Simulation summary

Zr_Mg⁰ in Mg3Hf3Zr [P63/m, no. 176] (cell size N_atoms = 28) was studied in hybrid DFT (HSE06), where its average DOS within approximately ±0.4 eV of the Fermi level equals 0.639 states/eV per atom.
Within DFT (PBEsol), N_O (site 1 of 3) in silicon dioxide (SiO2) [Pnnm, no. 58] (3.12% N substitution) is found to have a calculated widest DOS gap near the Fermi level E_F of 4.039 eV and a calculated energy gap between occupied and unoccupied states of 0.684 eV. In experiments on undoped SiO2 (amorphous), the band gap is 8.8 eV (photoconductivity threshold taken as the gap).
A neutral N vacancy (next to 6 Ta) in Ta2MoN3 [P-6m2] (24-atom cell) was studied in BEEF-vdW, where its average DOS within approximately ±0.4 eV of the Fermi level equals 0.397 states/eV per atom.
A neutral Te vacancy (next to 3 Be and 1 Hg) in Be3HgZn2Te6 [P3m1] (36-atom cell) was studied in DFT (PBEsol) (remark: doubtful), where its total spin magnetic moment of the cell equals 0.443 Bohr magnetons and its maximum atom-resolved spin moment equals 0.040 Bohr magnetons.
A (100) slab of BaGaAlTe4 [P4/nbm, no. 125] (t_film = 4.2 Å) was studied in BEEF-vdW, where its E_vac − E_CBM equals 3.7 eV.
A (100) slab of CaY2As2 [P4/mbm, no. 127] (t_film = 3.9 Å) was studied in DFT (r2SCAN), where its average DOS within approximately ±0.2 eV of the Fermi level equals 1.308 states/eV per atom.
Within DFT (PBEsol), the (11-20) surface of BaAgP [P63/mmc] (6.6 Å film) is found to have an E_vac − E_CBM of 3.5 eV.
A (110) slab of SrCaAg2 [P4/mmm, no. 123] (t_film = 10.6 Å) was studied in DFT (PBEsol), where its γ_surf equals 0.6 J/m².
Cd substituting for Ga (site 3 of 7) in Ga7AlTe2Se6 [P3m1] (1 in 28) was studied in rVV10, where its ΔE_sub equals 0.8 eV.
Within HLE16, Ti_Ge in zinc metagermanate (ZnGeO3) [Pnma, no. 62] (12.5% Ti substitution) is found to have a calculated widest DOS gap near the Fermi level E_F of 2.973 eV and a calculated energy gap between occupied and unoccupied states of 2.973 eV.
Within hybrid DFT (HSE06), V_N⁰ (next to 4 Sc and 2 Zr) in Sc3ZrN4 [Cmmm, no. 65] (cell size N_atoms = 32) is found to have an average DOS within approximately ±0.4 eV of the Fermi level of 0.171 states/eV per atom.
Within DFT (PBEsol), V_Ag⁰ in AgAl7 [P4/mmm, no. 123] (supercell of 32 atoms, under aluminum-rich conditions) is found to have an energy of formation of 0.7 eV.
BaAuSn3 [I4mm, no. 107] was studied in mTASK, where its average DOS within approximately ±0.4 eV of the Fermi level equals 0.248 states/eV per atom.
Within DFT (r2SCAN), Sn_Ag in monoclinic silver(I) carbonate (1/12 substitution) is found to have a calculated widest DOS gap near the Fermi level E_F of 0.846 eV and a calculated energy gap between occupied and unoccupied states of 0.000 eV. Measurements on undoped Ag2CO3 (monoclinic, P21/m) find a band gap of 2.5 eV.
Zn_Hg⁰ (site 1 of 2) in HgZn3S4 [R3m, no. 160] (48-atom supercell, referenced to the pure elements) was studied in PET-OMat-S (machine-learned potential), where its energy of formation equals -1.6 eV.
ScAgGa [P-6m2, no. 187] was studied in hybrid DFT (HSE06), where its compression modulus equals 90 GPa.